With r²SCAN+rVV10, we obtain for the reaction La-O + NH3 → La-NH2 + H-O of one molecule with one La-O bond in La2Si2O7 glass (at one 2.36 Å bond picked for a low transition state, with the attacked La bonded to 7 O, and the leaving O to 3 La at angles of 109° and 110° to the bond, with the molecule beside it, before it reacts) (remark: a learned potential made the glass; other bonds change too) a separation between the La under attack and the departing O of 2.48 angstrom, a r(La_attacked–N_molecule) of 2.52 angstrom, a N–H distance (N from the molecule, H the transferred atom) of 1.03 angstrom and a d(O_leaving–H_transferred) of 1.96 angstrom.
With r²SCAN+rVV10, we obtain for the reaction La-O + H2 → La-H + H-O of one molecule with one La-O bond in LaAlO3 glass (at one 2.79 Å bond picked for a low transition state, with the attacked La bonded to 6 O, and the leaving O to 4 La at angles of 87°, 127° and 130° to the bond, in the product) (remark: a learned potential made the glass; other bonds change too; the attacked bond doesn't fully break) a separation between the La under attack and the departing O of 3.01 angstrom, a La–H distance (attacked atom to the molecule's attacking atom) of 2.57 angstrom, a r(attacking H···transferred H) of 1.33 angstrom and a d(O_leaving–H_transferred) of 1.01 angstrom.